- tetragonal Li2SrGeS4 (space group I-42m), Li antisite on the Ge site (LiGe): r2SCAN with HSE06 band edges transition level above valence band (+3/+2) 0.40 eV, transition level below conduction band (+3/+2) 2.84 eV, transition level above valence band (+2/+1) 0.55 eV, transition level below conduction band (+2/+1) 2.70 eV, transition level above valence band (+1/-1) 1.13 eV, transition level below conduction band (+1/-1) 2.12 eV
- monoclinic Cu2CdGeTeS3 (space group Cm), Mg on the Cu site (MgCu): DFT-HSE06 transition level above valence band (+1/0) 1.19 eV, transition level below conduction band (+1/0) 0.01 eV